At the r²SCAN level, Zr2MoO4(PO4)2 (zirconium molybdate phosphate) [Pbcn, no. 60] shows a m_h* along a of 9.3 m0, an effective mass of holes in the b direction of 9.7 m0 and a hole effective mass along the c axis of 24 m0.

At the r²SCAN level, CaRhTeO6 [P312, no. 149] shows a hole effective mass m_h* in the (001) plane of 2.3 m0 and a hole effective mass along the c axis of 3.1 m0.

According to r2SCAN+U, SrZnCo2F8 [P2/m, no. 10] has a m_h* (5° from c*) of 17 m0.

According to r²SCAN, MgRuTaO6 [P42nm, no. 102] has a hole effective mass m_h* in the (001) plane of 3.0 m0 and a hole effective mass along the c axis of 4.3 m0.

According to r²SCAN, KBiHgF6 [P-31c] has a hole effective mass m_h* in the (001) plane of 6.4 m0 and a hole effective mass along the c axis of 44 m0.

According to r²SCAN, SmCuW2O8 [P-1, no. 2] has a m*_h (22° off [110]) of 2.3 m0 and a m_h at 22° to [100] of 5.4 m0.

At the r2SCAN+U level, FeSO3 (ferrous sulfite) [Pnma, no. 62] shows a hole effective mass along the c axis of 2.9 m0, a m_h* along a of 7.9 m0 and an effective mass of holes in the b direction of 12 m0.

According to r2SCAN+rVV10, HgGa2Se3S [P1] has a m*_h (22° off [1−1−1]) of 0.48 m0, a hole effective mass at 18° from the normal to the bc plane of 0.96 m0 and a m*_h (6° off [01−1]) of 1.2 m0.

At the r2SCAN+rVV10 level, Cd4Se3S [Pmn21, no. 31] shows a m_h* along a of 0.99 m0, an effective mass of holes in the b direction of 1.1 m0 and a hole effective mass along the c axis of 1.4 m0.

At the r2SCAN+rVV10 level, HBr phase III [Cmc21] shows a m_h* along a of 0.65 m0, an effective mass of holes in the b direction of 3.3 m0 and a hole effective mass along the c axis of 4.0 m0.

At the r2SCAN+rVV10 level, Ba2SnS5 [P21/c] shows an effective mass of holes in the b direction of 4.2 m0, a m*_h (11° off [10−1]) of 6.9 m0 and a m*_h (8° off [101]) of 9.3 m0.

At the r2SCAN+rVV10 level, BaAgPuSe3 [Cmcm, no. 63] shows a hole effective mass along the c axis of 0.53 m0, a m_h* along a of 0.96 m0 and an effective mass of holes in the b direction of 2.3 m0.

At the r²SCAN level, Sr2YF8 [P-1] shows an effective hole mass m_h parallel to [01−1] of 3.9 m0.

According to r2SCAN+rVV10, C12H14N2O6P2Zn [P-1] has a m_h at 12° to [100] of 2.8 m0 and a hole mass 13° off the c-axis of 5.8 m0.

At the r2SCAN+U level, Mn2Ge3O8 [C2/m, no. 12] shows an effective mass of holes in the b direction of 1.6 m0 and a m_h* along a of 2.5 m0.

At the r²SCAN level, MgRu2O6 [P42/mnm, no. 136] shows a hole effective mass m_h* in the (001) plane of 1.5 m0 and a hole effective mass along the c axis of 29 m0.

At the r2SCAN+rVV10 level, Y2GeBr2 [P-3m1, no. 164] shows a hole effective mass m_h* in the (001) plane of 0.75 m0 and a hole effective mass along the c axis of 19 m0.

At the r²SCAN level, LiBaGaO3 [Cmcm, no. 63] shows a hole effective mass along the c axis of 0.50 m0 and a m_h* along a of 2.0 m0.

At the r2SCAN+rVV10 level, C11H8AgN3O3S [P-1, no. 2] shows an effective mass of holes in the b direction of 26 m0.

According to r2SCAN+rVV10, PdAsS [Pbcn, no. 60] has a m_h* along a of 0.98 m0, an effective mass of holes in the b direction of 1.7 m0 and a hole effective mass along the c axis of 3.1 m0.

At the r2SCAN+rVV10 level, Rb3OF [C2/c, no. 15] shows a hole mass 2° off the c-axis of 16 m0 and an effective mass of holes in the b direction of 18 m0.

According to r2SCAN+U, Cu2CoFe3(PO4)6 [R3, no. 146] has a hole effective mass m_h* in the (001) plane of 2.1 m0 and a hole effective mass along the c axis of 19 m0.

According to r²SCAN, KV2O4(IO3)3 [Ima2, no. 46] has a hole effective mass along the c axis of 0.90 m0, a m_h* along a of 8.8 m0 and an effective mass of holes in the b direction of 15 m0.

According to r2SCAN+rVV10, C16H12ClN3S [P-1, no. 2] has a m*_h (5° off [11−1]) of 1.5 m0, a m*_h (20° off [111]) of 4.0 m0 and a m*_h (24° off [1−10]) of 28 m0.